| Crystal | Case | Theory | Remark | Result |
|---|---|---|---|---|
| amorphous HfO2 surface bearing 6.7 OH groups per nm² | reaction O-H* + acetone → O-(acetone·H)*, lateral cell area 1.19 nm², under 10 Pa of gas | transition-state theory on rev-vdW-DF2//r2SCAN+rVV10 | this method missed its lab check on sticking probabilities; a lower path may exist; one patch of a glass that a learned potential made; with estimated vibrations | log10 of the rate constant from the adsorbed state in s⁻¹ at 250 °C 3.8 |
| clean ruthenium (0001) surface | reaction C5H7N2* + H2O → IMe + OH* at a full inhibitor layer of 1,3-dimethylimidazol-2-ylidene (bound by IMe → C5H7N2* + ½ H2; 3.8 per nm²), lateral cell area 1.57 nm², under 10 Pa of gas | transition-state theory on r2SCAN+rVV10 | this method missed its lab check on layers' densities and losses; may be too slow, as its settled product isn't used; with estimated vibrations | log10 A (s⁻¹), reaction from the adsorbed state, 250 °C 11.6; log10 of the rate constant from the adsorbed state in s⁻¹ at 250 °C 0.6 |
| Si(100)-(2×1), with one H on each dimer atom, carrying the product of Si-H* + MoO2Cl2 → Si-MoO2Cl* + HCl (with one of its O inserted into a bond of the surface) | reaction MoOCl(μ-O)* + H2 → MoHCl(OH)(μ-O)*, 1.18 nm² surface unit cell | r2SCAN+rVV10 | the path runs on past a lower product; the path was followed in a higher electronic state; the precursor's own reaction is doubtful | d(H–O) of the new bond in the product 0.97 Å; d(Mo–H) of the new bond in the product 1.71 Å |
| methylated amorphous SiO2 (a model of SiOCH), with 2.8 Si-CH3 and 1.4 OH per nm² | inhibitor layer of phenylphosphonic acid (bound by PhPO3H2 + OH* → PC6H6O3* + H2O), 1.45 nm² cell | optB88-vdW//r2SCAN+rVV10 | r2SCAN+rVV10 missed its lab check on layers' densities and losses; another form might fill its gaps; one patch of a glass that a learned potential made; the slab may have a lower form | mean reaction energy of the molecules added between 0 and 0.7 per nm² -0.62 eV |
| disordered RuO2 layer on Ru(0001), with 3.8 OH per nm² (a model of ruthenium's native oxide) | reaction O-H* + CoCp2 → O-Co(C5H5)* + CpH (CoCp2 = bis(cyclopentadienyl)cobalt), 1.57 nm² cell | RPBE//r2SCAN+rVV10 | r2SCAN+rVV10 missed its lab check on barriers; crowded by its periodic images; its electronic state is in doubt; one patch of a glass that a learned potential made; the adsorbed molecule is an ion | activation barrier from the adsorbed state 2.38 eV |
| Si(110), with one H on each top Si atom versus methylated amorphous SiO2 (a model of SiOCH), with 2.8 Si-CH3 and 1.4 OH per nm² | initial uptake of tricarbonyl(2,3-dimethylbutadiene)ruthenium with no inhibitor, precursor pressure of 10 Pa | transition-state theory on rev-vdW-DF2//r2SCAN+rVV10 (no better than guessing on published processes) | this method missed its lab check on sticking probabilities; first steps on ideal surfaces, not a film's selectivity; one patch of a glass that a learned potential made; the limits are for a further step that takes 1 s or no time; the slab may have a lower form; this approach missed its lab check on selectivity; uptake on SiOCH may be too low | lower limit of the log₁₀ uptake-rate ratio, H-terminated Si(110) to SiOCH, at 150 °C -4.9; lower limit of the log₁₀ uptake-rate ratio, H-terminated Si(110) to SiOCH, at 250 °C -3.8; lower limit of the log₁₀ uptake-rate ratio, H-terminated Si(110) to SiOCH, at 350 °C -2.8; upper limit of log10 of the uptake rate on H-terminated Si(110) over that on SiOCH at 150 °C -2.9; upper limit of log10 of the uptake rate on H-terminated Si(110) over that on SiOCH at 250 °C 0.2; upper limit of log10 of the uptake rate on H-terminated Si(110) over that on SiOCH at 350 °C 0.9 |
| bare Cu(111) | reaction SiMe2Cl2 → C2H5Cl2Si* + H* (by C-H scission; SiMe2Cl2 = dichlorodimethylsilane), 0.88 nm² cell | RPBE//r2SCAN+rVV10 | not checked against measurements | adsorbed-product state energy with respect to the isolated reactants (with annealing of the surface) 1.54 eV |
| clean tungsten (110) surface | reaction [C4H9S]* + LaCp3 → C5H5* + [C4H9S]La(C5H5)2 (LaCp3 = tris(cyclopentadienyl)lanthanum) at a full inhibitor layer of butanethiol (bound by BuSH → C4H9S* + ½ H2; 6.1 per nm²), lateral cell area 1.48 nm², under 10 Pa of gas | transition-state theory on optB88-vdW//r2SCAN+rVV10 | not checked against measurements; an inhibitor lifts off the surface, over an unknown barrier; from a constrained structure, not a true saddle; the final products' energy is unknown; with estimated vibrations | common logarithm of the net per-site reaction rate in s⁻¹ at 150 °C, competition from other reactions ignored -87.8; common logarithm of the net per-site reaction rate in s⁻¹ at 250 °C, competition from other reactions ignored -71.6; common logarithm of the net per-site reaction rate in s⁻¹ at 350 °C, competition from other reactions ignored -60.5 |